DFT results

r²SCAN+D4 predicts that MgHgZnTe3 [Cm] has a m$_{h}$* (harmonic average over directions) of 0.253 m0.